Calculated properties

Formula & Symmetry & Case & Theory & Result \\
\hline
alpha-Si3N4 & P31c & Mn on Si's site, on the 6c site with 4 N neighbours at a mean 1.74 Å & r2SCAN & nearest-neighbor Mn-N distance (charge state +1) 1.77 Å; off-center displacement of Mn (charge state +1) 0.12 Å; nearest-neighbor Mn-N distance (charge state 0) 1.80 Å; off-center displacement of Mn (charge state 0) 0.13 Å; nearest-neighbor Mn-N distance (charge state -1) 1.87 Å; off-center displacement of Mn (charge state -1) 0.07 Å \\
ordered In$_{0.125}$Al$_{0.875}$N & Cm & Mn replacing Al, chemically ordered alloy, 4b site, 4 N neighbors, mean bond length 1.90 Å & DD-RSH-CAM & nearest-neighbor Mn-N distance (charge state +2) 1.87 Å; off-center displacement of Mn (charge state +2) 0.03 Å; nearest-neighbor Mn-N distance (charge state +1) 1.90 Å; off-center displacement of Mn (charge state +1) 0.05 Å; nearest-neighbor Mn-N distance (charge state 0) 1.92 Å; off-center displacement of Mn (charge state 0) 0.02 Å \\